| Crystal | Symmetry | Case | Method | Remark | Highest-frequency Γ mode without LO–TO splitting [cm^-1] |
|---|---|---|---|---|---|
| Bi1 F1 O1 | #186 | - | PBEsol | without LO-TO splitting | 425 |
| Al5 As4 Sb1 | #119 | +0.5% uniaxial strain along [001] | r2SCAN | without LO-TO splitting | 384 |
| Sc2MoAl2Ga | C2/m | - | PET-OMAD-S (machine-learned potential) | without LO-TO splitting | 420 |
| Nb3Au | Pm-3n | +3% biaxial strain in the (111) plane, other dimensions held | HSE06 | without LO-TO splitting | 211 |
| Cs2SrMg2S4 | C2/m | +0.8% biaxial strain in the (001) plane | r2SCAN | without LO-TO splitting | 388 |
| Mg2CdSnS4 | R3m | - | r2SCAN | without LO-TO splitting | 350 |
| Ag1 In1 Ni4 | #65 | - | r2SCAN | without LO-TO splitting | 240 |
| Cl6 Lu1 Rb3 | #148 | - | r2SCAN+D3(BJ)-ATM | without LO-TO splitting | 277 |
| Ti2TaNbCu8 | C2/m | - | PBEsol | without LO-TO splitting | 310 |
| ZnSiSb2 | I-42d | - | PBEsol | without LO-TO splitting | 337 |
| As1 Ga1 Na1 | #12 | - | PBEsol+D3 | without LO-TO splitting | 274 |
| Ag1 As1 Cl6 Cs1 | #5 | -0.5% uniaxial strain along [001] | r2SCAN | without LO-TO splitting | 302 |
| Ga1 Na1 O2 | #122 | -3% biaxial strain in the (100) plane, other dimensions held | PBEsol | without LO-TO splitting | 733 |
| ScFe2In | Fm-3m | - | r2SCAN | doubtful; without LO-TO splitting | 206 |
| Au2 Sb1 Sn1 | #166 | +0.75% biaxial strain in the (11-20) plane | PET-OMat-S (machine-learned potential) | without LO-TO splitting | 117 |
| Al1 C1 Nb2 | #166 | +3% biaxial strain in the (0001) plane | PBEsol | without LO-TO splitting | 630 |
| As1 B2 P1 | #115 | at 8 GPa | LDA | without LO-TO splitting | 806 |
| Al1 Ga1 N2 | #166 | - | r2SCAN | without LO-TO splitting | 716 |
| Pb2 Se1 Te1 | #129 | +1.6% biaxial strain in the (001) plane | HISS | without LO-TO splitting | 130 |
| As2 Ge1 Sn1 | #122 | - | WC | without LO-TO splitting | 248 |
| Cs1 Ir1 S2 | #166 | - | PET-MAD-S 1.6 (machine-learned potential) | without LO-TO splitting | 330 |
| Bi2 Ge1 Se1 Te3 | #160 | +3.6% biaxial strain in the (11-20) plane | r2SCAN+rVV10 | without LO-TO splitting | 180 |
| At1 Ba2 Cs1 O6 | #148 | on the lattice of RbBa2O6At | HISS | without LO-TO splitting | 728 |
| Bi1 O1 Se1 | #139 | - | PBEsol+D3 | without LO-TO splitting | 411 |
| Al2 Sr1 Te4 | #97 | -2.25% biaxial strain in the (001) plane | r2SCAN | without LO-TO splitting | 352 |
| Ag3 Pt4 Zn1 | #139 | on the lattice of Mg3Pt4Zn | PBEsol | without LO-TO splitting | 226 |
| Ga1 La3 Zn2 | #123 | -1.5% biaxial strain in the (100) plane | PBEsol | without LO-TO splitting | 127 |
| Cs1 Ge1 I6 Sb1 | #149 | at 2 GPa | PBE0 | without LO-TO splitting | 172 |
| TaPd2 | Immm | -2.25% uniaxial strain along [001] | HSE06 | without LO-TO splitting | 220 |
| half-Heusler TiRhBi | - | - | PBEsol | without LO-TO splitting | 211 |
| CaMn2O8 | P-3m1 | - | r2SCAN+D3(BJ) | without LO-TO splitting | 1020 |
| Ir1 Ni1 W2 | #25 | +1.5% uniaxial strain along [100] | PBEsol | without LO-TO splitting | 229 |